Calculated properties

The ligand transfer F* + TiCl4 → Cl* + TiFCl3, which hands Cl to a top Sn atom (originally bonded to 6 F; already with 2 Cl in place of as many F) on SnF4(001) (1.65 nm² cell) was studied in ωB97M-V//r²SCAN+rVV10 (remark: not checked against measurements; a state may be metastable), where its reaction energy with the surface in its lowest-energy configuration found, separated reactants to separated products equals -0.03 eV.

The reaction SiH2(g) + Cl* → SiH2Cl* (insertion in a surface bond) at a surface Sn atom next to Ge on Cl-covered Ge(001)-2×1 (2.56 nm² cell) was studied in ωB97M-V//r²SCAN+rVV10 (remark: not checked against measurements; a lower path may exist), where its activation energy from the adsorbed state equals 0.12 eV and its Ea,rev equals 1.65 eV.